DFT results

compound  case  functional  result
InMe3 adsorbed on bare Ru(10-10)  coverage 1.09 per nm², reacted: split into InCH3 (on Ru) and 2 × CH3 (on Ru), 2 In-C bonds opened  r²SCAN+rVV10  Bader net charge of the original adsorbate -0.21 e; adsorbate-induced work-function shift, Δφ -0.53 eV
SiH2I2 adsorbed on bare Ta(110)  coverage 0.81 per nm², reacted: split into SiH (on Ta), H (on Ta) and 2 × I (on Ta), 1 Si-H and 2 I-Si bonds opened  r²SCAN+rVV10  Bader net charge of the original adsorbate -2.41 e; adsorbate-induced work-function shift, Δφ -0.55 eV
F2 adsorbed on germanium (100)-(2×1) with one OH and one H on every dimer, the OH groups lined up on the same side of the row  coverage 0.78 per nm², reacted: split into 2 × F (on Ge), 1 F-F bond opened  r²SCAN+rVV10  Bader net charge of the original adsorbate -1.47 e; shift in the local vacuum level above the surface upon adsorption 0.22 eV